compound & theory & remark & thermochemical threshold at 0 K [eV] \\
\hline
gas-phase ion-pair formation e⁻ + AlF3(PMe3) → AlF3⁻ + PMe3⁺ + e⁻ & CCSD(T)//ωB97X-D3(BJ) & not checked against measurements & 8.40 \\